First-principles data

At the LAK on r²SCAN geometries level, a Ga atom (bonded to 4 O at 1.82 to 1.87 Å) (the higher in coupling of 2 such) in low-density non-crystalline InGaZnO<sub>4</sub> (mass density 5.53 g/cm³) (undefected host, quenched structure no. 2) (remark: such values missed their lab check; a learned potential made the glass) shows a ⁷¹Ga QCC (C_Q) of -12.2 MHz.